Simulation summary

| Formula | Space group | Theory | ρλ product along the least favorable axis [×10⁻¹⁶ Ω m²] |
|---|---|---|---|
| monoclinic Cr$_{2}$N | P2/c, no. 13 | r²SCAN | 257 |
| orthorhombic Sc$_{3}$Pd | Immm, no. 71 | r²SCAN | 13.4 |